Formula & Case & Theory & Remark & Result \\
\hline
reaction CH3OH* → CH3* + OH* on Ru(0001) precovered with 1.9 (MeCp) per nm² & 1.59 nm² of surface per periodic cell & RPBE//rev-vdW-DF2 & - & E$_a$ from the adsorbed reactant 1.59 eV; E$_a$,rev (from separately adsorbed products) 2.15 eV; saddle-point energy with respect to the gaseous reactant 1.66 eV \\
(101) surface of α-cristobalite SiO$_2$ with 4.9 Q³ silanols per nm² & reaction Ge-O-H* + LaCp3 → Ge-O-La(C5H5)2* + CpH (next cycle's ligand exchange; following O-H* + GeCl4 → O-GeCl3* + HCl and then O-GeCl3* + H2O → O-GeCl2(OH)* + HCl and then O-GeCl2(OH)* + H2O → O-GeCl(OH)2* + HCl and then O-GeCl(OH)2* + H2O → O-Ge(OH)3* + HCl; the grafted Ge is bonded to one O of the surface), calculated in a cell of 1.63 square nanometers & HSE06-D3(BJ)//r2SCAN+rVV10 with a ωB97M-V cluster correction & r2SCAN+rVV10 missed its lab check on barriers & E(TS) − E(adsorbed reactants) 0.85 eV; transition-state energy relative to the separated reactants -0.69 eV; activation barrier for the reverse reaction, starting from the adsorbed products 0.58 eV; overall barrier for reaction and desorption, taken as the largest uphill energy difference from any earlier to any later state 1.05 eV \\
bare a-HfO$_2$ & C atom (bonded to 2 H, O and C) of intact adsorbed EtOH, coverage = 0.84/nm2 & r2SCAN on r2SCAN+rVV10 geometries & one small patch, and a learned potential made the glass; at best metastable, as a reacted form is lower & ground-state q$_{Bader}$(C) 0.46 e; Bader charge on C in the core-hole state, including the charge of the hole -0.60 e; Bader electrons gained by the adsorbate upon core-hole creation (overestimates the charge transfer) 0.16 \\
Al$_2$O$_3$(0001) (α phase, clean surface) & O atom (bonded to C, and to Al of the surface; O-C 1.24 Å, O-surface Al 1.95 Å) of intact adsorbed dicobalt hexacarbonyl tert-butylacetylene, coverage = 0.73/nm2 & r2SCAN on r2SCAN+rVV10 geometries & a bond of the surface opens & ground-state q$_{Bader}$(O) -1.30 e \\